First-principles data

The 78 O atoms in amorphous oxide of Ga and Zn in the atomic ratio 1:5 (melt-quench model no. 7, without defects) was studied in LAK on r2SCAN geometries (remark: such values missed their lab check; a learned potential made the glass), where its mean size of the quadrupole coupling C_Q of ¹⁷O (over all) equals 2.90 MHz, its mean size of the quadrupole coupling C_Q of ¹⁷O (over the 23 bonded to 3 metals) equals 4.04 MHz, its mean size of the quadrupole coupling C_Q of ¹⁷O (over the 52 bonded to 4 metals) equals 2.42 MHz and its mean size of the quadrupole coupling C_Q of ¹⁷O (over the 3 bonded to 5 metals) equals 2.50 MHz.
The 102 O atoms in amorphous In-Ga-Zn oxide (In:Ga:Zn = 2:3:1) (defect-free, quenched sample 5) was studied in LAK on r2SCAN geometries (remark: such values missed their lab check; a learned potential made the glass), where its mean size of the quadrupole coupling C_Q of ¹⁷O (over all) equals 3.71 MHz, its mean size of the quadrupole coupling C_Q of ¹⁷O (over the 59 bonded to 3 metals) equals 4.55 MHz and its mean size of the quadrupole coupling C_Q of ¹⁷O (over the 41 bonded to 4 metals) equals 2.44 MHz.
Within DFT-r2SCAN, the amorphous oxide of In and Ga in the atomic ratio 1:1 (no defects introduced) (remark: such values missed their lab check; a learned potential made the glass) is found to have a mean size of the quadrupole coupling C_Q of ¹⁷O (mean over 8 quenched samples) of 4.19 MHz, a mean size of the quadrupole coupling C_Q of ¹⁷O (lowest of 8 quenched samples) of 3.92 MHz, a mean size of the quadrupole coupling C_Q of ¹⁷O (highest of 8 quenched samples) of 4.43 MHz, a scatter (1σ) of the mean size of the quadrupole coupling C_Q of ¹⁷O (over 8 quenched samples) of 0.18 MHz, a mean size of the quadrupole coupling C_Q of ⁷¹Ga (mean over 8 quenched samples) of 16.6 MHz and a mean size of the quadrupole coupling C_Q of ⁷¹Ga (lowest of 8 quenched samples) of 15.3 MHz.